Simulation summary

[r2SCAN] La3NdHf4O14 (R-3m, rhombohedral): formation energy = -3.83 eV per atom
[RPBE] TiPd5Si (P4/mmm), (112) surface: RPBE ΔE_ads(*H) = -0.51 eV, RPBE adsorption energy of OH = -0.92 eV, RPBE adsorption energy difference ΔE_H − ΔE_OH = 0.41 eV
[HSE06] monoclinic digallium triselenide: computed band gap Eg = 2.14 eV [experiment: band gap = 1.96 eV (β, 300 K, indirect, electroabsorption)]
[the study of adsorption in HSE06+D4 (starting from r2SCAN's structures)] SrAg2Al3 (P6/mmm), (10-10) surface: adsorption energy E_ads of COOH calculated using HSE06 with the D4 dispersion correction = -1.78 eV, E_ads(COOH) − E_ads(HCOO) (HSE06+D4) = 1.23 eV, adsorption energy E_ads of HCOO calculated using HSE06 with the D4 dispersion correction = -3.01 eV
[r2SCAN] zircon-type ZrSiO4, point defect Mg_i: binding energy of a single interstitial Mg atom = -3.86 eV, voltage for inserting one magnesium atom = -1.93 V, relaxation volume of one Mg interstitial = 16.6 Å³, change in total magnetic moment of the cell on adding one Mg atom = 1.99 μB
[PBEsol] Hf3InN (Cmcm, orthorhombic), dilute Cr impurity: solution energy of Cr = 0.88 eV, enthalpy of solution of Cr at saturation = 1.00 eV, volume change per Cr solute atom = -7.0 Å³
[r2SCAN] Na2La2Pd24As16O (Amm2, orthorhombic), spin-restricted: average volume per atom = 16.8 A^3/atom
[r2SCAN] Th4Si3S (Cmmm, orthorhombic): theoretical density = 8.08 g/cm^3, E_compound − E_competing phases = 9 meV/atom, E_coh per atom = 6.18 eV per atom, D(EF) = 0.43 per eV per atom
[r2SCAN] Mn2FeGe5 (P-4n2), dilute Co solute: solution energy of Co = -0.05 eV, enthalpy of solution of Co at saturation = 0.34 eV, volume change per Co solute atom = -0.9 Å³
[r2SCAN] barium magnesium pyrophosphate(1 0 -2) surface (P2_1/c, monoclinic): surface energy σ = 0.72 J m⁻²
[r2SCAN] L12 LuPt3(1 1 1) surface: surface energy σ = 1.85 J m⁻²
[r2SCAN] NdCoGaH(1 0 1) surface (P4/nmm, tetragonal): surface energy σ = 1.17 J m⁻²